Calculated properties

compound & symmetry & case & theory & remark & result \\
\hline
hexagonal KLiSO$_{4}$ & - & $\mathrm{Cl_{O}}$ (2-fold site), substitution level 1/24 & DFT (r2SCAN) & - & net spin magnetic moment per cell 1 Bohr magnetons; max. atomic spin moment m$_{s}$ 0.172 Bohr magnetons \\
Cs$_{2}$PtH$_{4}$ (cesium platinum hydride) & P4$_{2}$/mnm, no. 136 & $\mathrm{Ag_{Pt}}$, substitution level 1/4 & DFT (PBEsol) & - & net spin magnetic moment per cell 1 Bohr magnetons; max. atomic spin moment m$_{s}$ 0.172 Bohr magnetons \\
Mg2SnGeN4 & Pmn21 & In substituting for Sn, 1 in 4 & WC & - & net spin magnetic moment per cell 0.990 Bohr magnetons; max. atomic spin moment m$_{s}$ 0.164 Bohr magnetons \\
CsGeO$_{6}$I & P312, no. 149 & $\mathrm{F_{i}}^{0}$, 27-atom supercell & DFT (PBEsol) & - & net spin magnetic moment per cell 1 Bohr magnetons; max. atomic spin moment m$_{s}$ 0.462 Bohr magnetons \\
delafossite YCuO2 & R-3m & Hf substituting for Cu, 1 in 7 & r²SCAN+rVV10 & - & net spin magnetic moment per cell 1 Bohr magnetons; max. atomic spin moment m$_{s}$ 0.168 Bohr magnetons \\
chalcostibite CuSbS2 & Pnma & Ti substituting for Cu, 25% Ti & r²SCAN+D3(BJ)-ATM & doubtful & net spin magnetic moment per cell 0.417 Bohr magnetons; max. atomic spin moment m$_{s}$ 0.291 Bohr magnetons \\
HP2-SiS$_{2}$ & - & $\mathrm{Fe_{Si}}$ (site 2 of 3), substitution level 1/12 & DFT (PBEsol) & - & net spin magnetic moment per cell 2 Bohr magnetons; max. atomic spin moment m$_{s}$ 1.475 Bohr magnetons \\
MgAu$_{2}$O$_{4}$ (magnesium gold oxide) & C2/c, no. 15 & $\mathrm{Au_{Mg}}^{0}$, 28-atom supercell & DFT (r2SCAN) & - & net spin magnetic moment per cell 1 Bohr magnetons; max. atomic spin moment m$_{s}$ 0.477 Bohr magnetons \\
two-layer pseudowollastonite (CaSiO$_{3}$) & - & $\mathrm{Ga_{Si}}$ (site 1 of 2), substitution level 1/6 & r²SCAN+D4 & - & net spin magnetic moment per cell 1 Bohr magnetons; max. atomic spin moment m$_{s}$ 0.251 Bohr magnetons \\
anticotunnite Li$_{2}$O & - & $\mathrm{P_{O}}$, doped with 25% phosphorus & HISS & doubtful & net spin magnetic moment per cell 0.500 Bohr magnetons; max. atomic spin moment m$_{s}$ 0.338 Bohr magnetons \\
scheelite-type YVO$_{4}$ & I4$_{1}$/a, no. 88 & $\mathrm{Au_{V}}$, substitution level 1/4 & r²SCAN+rVV10 & - & net spin magnetic moment per cell 2 Bohr magnetons; max. atomic spin moment m$_{s}$ 0.472 Bohr magnetons \\
MoSSe & P3m1 & Fe substituting for Mo (next to 3 S and 3 Se), 1 in 12 & TASK & doubtful: the moment doesn't fit the electron count, so bands are partly filled on this k-mesh & net spin magnetic moment per cell 2.125 Bohr magnetons; max. atomic spin moment m$_{s}$ 2.841 Bohr magnetons \\
Mg$_{3}$Zn$_{5}$S$_{5}$Te$_{3}$ & P3m1, no. 156 & $\mathrm{Ga_{Zn}}$ (site 5 of 5), substitution level 1/15 & WC & doubtful: the moment doesn't fit the electron count, so bands are partly filled on this k-mesh & net spin magnetic moment per cell 0.870 Bohr magnetons; max. atomic spin moment m$_{s}$ 0.201 Bohr magnetons \\
VSe & Cmcm & Mo substituting for V, 1 in 16 & HLE16 & doubtful: the moment doesn't fit the electron count, so bands are partly filled on this k-mesh & net spin magnetic moment per cell 0.596 Bohr magnetons; max. atomic spin moment m$_{s}$ 3.020 Bohr magnetons \\
stannite-type Cu$_{2}$HgGeS$_{4}$ & - & $\mathrm{As_{Hg}}$, substitution level 1/4 & r²SCAN+rVV10 & doubtful & net spin magnetic moment per cell 0.185 Bohr magnetons; max. atomic spin moment m$_{s}$ 0.064 Bohr magnetons \\
Rb$_{4}$AuBr$_{3}$ (rubidium gold bromide) & Cmmm, no. 65 & $\mathrm{Br_{i}}^{0}$, 32-atom supercell & DFT (PBEsol) & - & net spin magnetic moment per cell 1 Bohr magnetons; max. atomic spin moment m$_{s}$ 0.169 Bohr magnetons \\
Mg4AuCu & I422 & Mn substituting for Cu, 1 in 4 & DFT-LDA & doubtful & net spin magnetic moment per cell 2.983 Bohr magnetons \\
Y$_{2}$Sc$_{5}$InN$_{8}$ (yttrium scandium indium nitride) & R3m, no. 160 & $\mathrm{V_{Y}}^{0}$ (site 2 of 2), 48-atom supercell & SOGGA & doubtful: the moment doesn't fit the electron count, so bands are partly filled on this k-mesh & net spin magnetic moment per cell 1.327 Bohr magnetons; max. atomic spin moment m$_{s}$ 0.176 Bohr magnetons \\
CdZn4O5 & Imm2 & N substituting for O (next to 2 Cd and 2 Zn), 1 in 15 & r²SCAN+D3(BJ)-ATM & - & net spin magnetic moment per cell 1 Bohr magnetons; max. atomic spin moment m$_{s}$ 0.599 Bohr magnetons \\
CdZnGeO$_{4}$ & I2$_{1}$2$_{1}$2$_{1}$, no. 24 & $\mathrm{V_{Ge}}^{0}$, 28-atom supercell & DFT (r2SCAN) & - & net spin magnetic moment per cell 4 Bohr magnetons \\
NaC (sodium carbide) & Immm, no. 71 & $\mathrm{Mg_{Na}}$, substitution level 1/16 & AM05 & doubtful & net spin magnetic moment per cell 0.000 Bohr magnetons; max. atomic spin moment m$_{s}$ 0.000 Bohr magnetons \\
CoSb$_{2}$O$_{6}$ & P-31m, no. 162 & $\mathrm{Co_{Sb}}^{0}$, 27-atom supercell & PBEsol+SOC & not the ground state & net spin magnetic moment per cell 10.98 Bohr magnetons; max. atomic spin moment m$_{s}$ 2.728 Bohr magnetons; maximum absolute local orbital moment 0.181 Bohr magnetons \\
RbGaCr$_{2}$O$_{8}$ (rubidium gallium chromium oxide) & C2/m, no. 12 & $\mathrm{Ca_{Rb}}$, substitution level 1/4 & DFT (r2SCAN) & - & net spin magnetic moment per cell 1 Bohr magnetons; max. atomic spin moment m$_{s}$ 0.370 Bohr magnetons \\
Ba2VO4 & P21/c & Br substituting for O (site 4 of 4), 1 in 16 & r²SCAN+D3(BJ)-ATM & - & net spin magnetic moment per cell 5 Bohr magnetons; max. atomic spin moment m$_{s}$ 1.229 Bohr magnetons \\
CaMgSc$_{4}$O$_{8}$ (calcium magnesium scandium oxide) & R3m, no. 160 & $\mathrm{V_{Sc}}^{0}$ (6-fold site), 28-atom supercell & r²SCAN+D3(BJ) & - & net spin magnetic moment per cell 3 Bohr magnetons; max. atomic spin moment m$_{s}$ 0.750 Bohr magnetons \\
SrCa$_{5}$O$_{6}$ (strontium calcium oxide) & C2/m, no. 12 & $\mathrm{Bi_{Ca}}$ (site 1 of 3), substitution level 1/15 & DFT (r2SCAN) & - & net spin magnetic moment per cell 1 Bohr magnetons; max. atomic spin moment m$_{s}$ 0.193 Bohr magnetons \\
stishovite (SiO2) & P42/mnm & Na substituting for Si, 12.5% Na & DFT (r2SCAN) & doubtful: the moment doesn't fit the electron count, so bands are partly filled on this k-mesh & net spin magnetic moment per cell 2.656 Bohr magnetons; max. atomic spin moment m$_{s}$ 0.444 Bohr magnetons \\
Al$_{4}$CO$_{4}$ & Cmc2$_{1}$, no. 36 & $\mathrm{P_{O}}$ (site 2 of 3), substitution level 1/16 & r²SCAN+D3(BJ)-ATM & doubtful & net spin magnetic moment per cell 0.500 Bohr magnetons; max. atomic spin moment m$_{s}$ 0.178 Bohr magnetons \\
Zr$_{4}$S$_{7}$Se & P3m1, no. 156 & $\mathrm{Ta_{Zr}}$ (site 2 of 4), substitution level 1/12 & vdW-DF-cx & doubtful & net spin magnetic moment per cell 0.167 Bohr magnetons; max. atomic spin moment m$_{s}$ 0.056 Bohr magnetons \\
double perovskite CaHe$_{2}$ZrF$_{6}$ & - & $\mathrm{V_{Zr}}^{0}$, 40-atom supercell & DFT (PBEsol) & - & net spin magnetic moment per cell 4 Bohr magnetons \\
CuMnBr$_{6}$ (copper manganese bromide) & C2/m, no. 12 & $\mathrm{Br_{i}}^{0}$, 24-atom supercell & hybrid DFT (HSE06) & doubtful & net spin magnetic moment per cell 7 Bohr magnetons; max. atomic spin moment m$_{s}$ 3.932 Bohr magnetons \\
Li$_{2}$PbSnS$_{2}$Se$_{2}$ & C2, no. 5 & $\mathrm{Sb_{S}}$, substitution level 1/8 & DFT (r2SCAN) & - & net spin magnetic moment per cell 1 Bohr magnetons; max. atomic spin moment m$_{s}$ 0.382 Bohr magnetons \\